With PBEsol on HSE06 geometries, we obtain for Tc on Si's site in diamond cubic Si (Fd-3m) (charge +1, spin 1, about Td symmetry, nucleus: Si with 3 Si at 2.36 Å and 1 Tc at 2.42 Å, 2.42 Å from the atom with the most spin, mean of 4 alike) (remark: not fully relaxed; another electronic state than HSE06's; not a gapped ground state in this method; the isotropic part lacks core polarization) an isotropic ²⁹Si hyperfine coupling a of 7.46 MHz and an axial ²⁹Si hyperfine coupling b (A∥ = a + 2b) of 0.45 MHz.